Simulation summary

PBEsol gives Ba3Ir4Sb4 (barium iridium antimonide) [I-43m] a formation energy from the elements of -0.47 eV/atom. r2SCAN gives ThRhP (thorium rhodium phosphide) [P6_3/mmc] a formation energy from the elements of -1.45 eV/atom. r2SCAN predicts that Pt11Zn5 intermetallic [P2/m] has a formation energy from the elements of -0.40 eV/atom. r2SCAN gives PbCdF4 (lead cadmium fluoride) [P4/mmm] a formation energy from the elements of -2.50 eV/atom. PBEsol gives GaAlO3 [Pna21] a formation energy from the elements of -2.48 eV/atom. r2SCAN+rVV10 gives LaB2N3 [P6_3/mcm] a formation energy from the elements of -1.51 eV/atom. r2SCAN gives K2SrHgF6 [P21/c] a formation energy from the elements of -2.91 eV/atom. r2SCAN+rVV10 predicts that NbRuBi intermetallic [F-43m] has a formation energy from the elements of -0.15 eV/atom.